formula; case; functional; remark; result
Si-I; (C_Si–N_Si) defect complex, charge -1, C3v symmetry, local vibrational mode: the highest of 2, 2-fold degenerate; r²SCAN; -; "harmonic frequency 785 cm-1; harmonic vibrational frequency (64-site supercell, single k-point) 784 cm-1; harmonic frequency with ¹³C substituted for ¹²C at the defect C atom 761 cm-1"
α-cristobalite SiO₂(101) surface with 4.9 single silanol groups per nm²; "band of the Si-O stretch of OH bonded to Si (mixed with the motion of the slab's own bonds; 2 modes per cell) at the reacting site after the step O-H* + HfBr4 → O-HfBr3* + HBr, 1.6 nm² per periodic cell"; r2SCAN+rVV10; "such values missed their lab check in r2SCAN+rVV10; the product may have lower forms"; "intensity-weighted harmonic frequency ΣI_iω_i/ΣI_i 950 cm-1; vibrational wavenumber in the harmonic approximation with hydrogen exchanged for deuterium 930 cm-1"